Computed values

Crystal & Case & Method & Remark & Adsorption energy (negative if bound) [eV] \\
\hline
WCl5 on clean InP(110) & adsorbed without dissociation, 0.68/nm² & HSE06-D3//r2SCAN+rVV10 & the same calculation in r2SCAN+rVV10 missed its lab check & -2.44 \\